Crystal & Symmetry & Method & Result \\
\hline
InPSnS & R3m, No. 160 & DFT (r2SCAN) & DOS within ~0.2 eV of E_F 0.155 states/eV per atom; mean Fermi speed 4.926 10⁵ m/s \\
YAg₂Zn₂ & I4/mmm, No. 139 & DFT (LDA) & DOS within ~0.2 eV of E_F 0.536 states/eV per atom \\
L12 ZrRh3 & Pm-3m & AM05 & DOS within ~0.2 eV of E_F 0.930 states/eV per atom; mean Fermi speed 4.217 10⁵ m/s \\
Zn₃Al₅ & Cmmm, No. 65 & hybrid DFT (HSE06) & DOS within ~0.2 eV of E_F 0.286 states/eV per atom \\